Li1 Nb1 Rh1 Tl1 (F4̄3m, No. 216) by PET-OMat-S (machine-learned potential) (remark: without LO-TO splitting) => highest optical phonon frequency at Γ 374 cm-1